Computed values

crystal & symmetry & case & method & shear elastic modulus [GPa] & elastic modulus [GPa] & experimental value \\
\hline
AlLaCa & P6$_{3}$/mmc & - & r²SCAN & 29 & 69 & - \\
RuZnO$_{4}$ & P2/c & - & r²SCAN & 62 & 164 & - \\
GaCo$_{4}$Ge$_{3}$ & R3 & - & r²SCAN & 92 & 234 & - \\
SnPtY & P-62m & - & r²SCAN & 60 & 154 & - \\
Ni2V4O9 & Cc & - & r²SCAN & 80 & 213 & - \\
SnW$_{31}$ & Fm-3m & - & r²SCAN & 154 & 397 & - \\
LaY5Ag4 & P4/mmm & - & r²SCAN & 27 & 69 & - \\
LiAgZn6 & Pmm2 & - & r²SCAN & 43 & 110 & - \\
MnPd3Cu4 & Im-3m & - & r²SCAN & 36 & 100 & - \\
Rh$_{7}$Ca$_{4}$Sb$_{6}$ & Im-3m & - & r²SCAN & 65 & 162 & - \\
AuAg$_{24}$P$_{7}$Te$_{32}$ & P1 & - & r²SCAN+rVV10 & 12 & 31 & - \\
Sn$_{2}$Cu$_{9}$Y & P4/mbm & - & r²SCAN & 57 & 149 & - \\
GaMg$_{2}$CuS$_{4}$ & Pmn2$_{1}$ & - & r²SCAN & 26 & 69 & - \\
PtV$_{2}$C & P6$_{3}$/mmc & - & r²SCAN & 128 & 330 & - \\
karrooite (MgTi2O5) & Cmcm & - & r²SCAN & 79 & 207 & Young's modulus = 250 GPa (298 K) \\
Mo$_{2}$AgTmO$_{8}$ & P4/nnc & without spin polarization & r²SCAN & 31.5 & 83.3 & - \\